r²SCAN run on AlNi (Pm-3m, no. 221), substitutional Sc impurity at the Al site finished: net Bader charge of scandium = 1.48 e, Sc site moment, m(Sc) = 0 μB, relaxation volume = 7.5 Å³, closest Sc-Ni contact = 2.55 Å, closest Sc-Al contact = 2.90 Å
r²SCAN run on Mo (Im-3m, no. 229), (100) cleavage with Sc replacing Mo atoms at the fracture plane, 2.52 Sc per nm² or 1 per 4 primitive cells of the plane, neutral cell, cut between atomic planes 1.58 Å apart, with Sc on the relaxed surface after cleaving (remark: r2SCAN probably overstates the clean faces' magnetism) finished: net Bader charge of scandium = 1.32 e, closest Sc-Mo contact = 2.886 Å, z(Sc) − z(topmost host atom) = 0.47 Å
r²SCAN run on Ti3SiC2 (P6_3/mmc, no. 194), substitutional Sc impurity at the Si site finished: net Bader charge of scandium = 0.88 e, Sc site moment, m(Sc) = 0.31 μB, relaxation volume = 7.8 Å³, closest Sc-Ti contact = 2.79 Å, closest Sc-Si contact = 2.96 Å
r²SCAN+rVV10 run on Sc adatom on a free-standing 1T-PtS2 monolayer containing a single top-layer S vacancy, where it lands from below finished: Sc Bader charge = 1.74 e, m_Hirshfeld(Sc) = 0.04 μB, total spin moment of the cell = 1 μB, shortest scandium–sulfur distance = 2.34 Å, shortest scandium–platinum distance = 2.64 Å